Calculated properties

compound & space group & system & method & remark & result \\
\hline
Al₃Ti₂Zr₃ & C2 & - & DFT-r2SCAN & - & electronic DOS in a window of about ±0.4 eV centered on the Fermi energy 0.970 states/eV per atom; excess enthalpy over a mechanical mixture of Fmmm Ti₅Al₃ and Fmmm Zr₅Al₃ -0.504 meV/atom \\
Al₁₀CoCuW₄ & Pmmm & Ge_Al (next to 6 Al, 1 Co, 1 Cu and 4 W), 10% Ge & HSEsol & - & electronic DOS in a window of about ±0.4 eV centered on the Fermi energy 0.199 states/eV per atom; spin polarization P close to the Fermi level -9.28 %; total spin magnetic moment of the cell 1.896 μB; maximum local spin moment 1.870 μB \\
Ta3NbRu4 & P4/mmm & Pt substituting for Ru (site 4 of 4), 12.5% Pt & HISS & - & electronic DOS in a window of about ±0.4 eV centered on the Fermi energy 0.521 states/eV per atom \\
C₃Si₄Sn₃ & Cm & - & DFT-PBEsol & - & electronic DOS in a window of about ±0.4 eV centered on the Fermi energy 0.217 states/eV per atom \\
CNb₁₀Si₆ & P3̄1m & - & DFT (LDA) & - & electronic DOS in a window of about ±0.4 eV centered on the Fermi energy 0.482 states/eV per atom \\
HfSe₆Te₂Zr₃ & P3m1 & S_Se (site 2 of 6), 1 in 24 & rVV10 & - & electronic DOS in a window of about ±0.4 eV centered on the Fermi energy 0.220 states/eV per atom \\
CoGe₃Pd₃Zr₂ & Amm2 & - & DFT-PBEsol & - & electronic DOS in a window of about ±0.4 eV centered on the Fermi energy 0.628 states/eV per atom \\
Ag₄Ge₂La₃Sn₂ & C2/m & - & DFT-PBEsol & doubtful: it relaxed to a cell whose proportions differ from the given one's by over 8% & electronic DOS in a window of about ±0.4 eV centered on the Fermi energy 0.322 states/eV per atom; Hill-averaged shear modulus G_H 48.35 GPa; modulus of elasticity (Hill average) 121.9 GPa; ν (Hill average) 0.260; polycrystalline longitudinal sound velocity 4.281 km/s; transverse wave speed c_T in a polycrystalline solid 2.437 km/s \\
C₄HfTi₂W & R3̄m & P_C (next to 3 Hf and 3 Ti), 1 in 16 & DFT-HSE06 & doubtful: the cells may differ in a second way, such as a distortion that only some of them made, so their differences needn't come from the stated change & electronic DOS in a window of about ±0.4 eV centered on the Fermi energy 0.155 states/eV per atom \\
GaMnZn₁₁ & Cm & - & DFT-r2SCAN & - & electronic DOS in a window of about ±0.4 eV centered on the Fermi energy 0.323 states/eV per atom; spin polarization P close to the Fermi level -22.89 %; maximum local spin moment 3.258 μB \\
Hf₅IrNi₂ & Fmmm & - & DFT-r2SCAN & - & electronic DOS in a window of about ±0.4 eV centered on the Fermi energy 0.923 states/eV per atom \\
S₄Sn₃Te₄Ti & C2/m & P_S, 1 in 12 & DFT-HSE06 & - & electronic DOS in a window of about ±0.4 eV centered on the Fermi energy 0.204 states/eV per atom \\